DFT results

ZnMg₄S₅ (R3m, No. 160), (112̄3) surface | r²SCAN+rVV10 (remark: may be polar) | surface energy 0.9 J/m²
ThFe2Al10 (Cmcm), (001) surface | r²SCAN | surface energy 1.3 J/m²
FeSrTeO₆ (C2, No. 5), (111) surface | r²SCAN | surface energy 0.9 J/m²
V₅Ge₂B (I4/mcm, No. 140), (411) surface | r²SCAN | surface energy 2.4 J/m²
WBaN₃ (C2/m, No. 12), (111) surface | r²SCAN | surface energy 0.6 J/m²
Cu2InAlO4 (P-3m1), (10-10) surface | r²SCAN | surface energy 0.6 J/m²
KBrF₄ (potassium tetrafluorobromate) (I4/mcm, No. 140), (213) surface | r²SCAN+rVV10 | surface energy 0.4 J/m²
Ni₄Sc₄Ge₇ (I4/mmm, No. 139), (301) surface, spin-restricted | r²SCAN | surface energy 1.4 J/m²
La₂Li₂Si₃ (Cmcm, No. 63), (111) surface | r²SCAN | surface energy 1.1 J/m²
Ta3W (Immm), (015) surface | r²SCAN | surface energy 3.0 J/m²
MgTh (P4/nmm, No. 129), (203) surface | GGA-PBEsol | surface energy 1.1 J/m²
ZnV₃ (Pm3̄n, No. 223), (221) surface | r²SCAN | surface energy 2.4 J/m²
ZrTaC2 (P4/mmm), (001) surface | r²SCAN | surface energy 1.8 J/m²
TaHoCa₂O₆ (P2₁/c, No. 14), (001) surface | r²SCAN | surface energy 1.3 J/m²
Zr₂Se (Pnnm, No. 58), (100) surface | r²SCAN | surface energy 1.2 J/m²
InCu₄Ca (F4̄3m, No. 216), (100) surface | r²SCAN | surface energy 1.2 J/m²
Ba₂GeTe₄ (Ama2, No. 40), (110) surface | r²SCAN | surface energy 0.3 J/m²
SrP₈ (P1̄, No. 2), (001) surface | r²SCAN | surface energy 0.6 J/m²
Au2Cd3In (P3m1), (0001) surface | r²SCAN | surface energy 0.4 J/m²
RhGdTe (F4̄3m, No. 216), (100) surface | r²SCAN | surface energy 1.0 J/m²
SnGeO3 (R-3), (0001) surface | r²SCAN+rVV10 | surface energy 0.1 J/m²
CaZn4O5 (P3m1), (10-10) surface | r²SCAN | surface energy 0.9 J/m²
BaMgZn2 (Pnma), (100) surface | r²SCAN | surface energy 0.6 J/m²
InCd₁₁ (I4₁/amd, No. 141), (210) surface | r²SCAN | surface energy 0.5 J/m²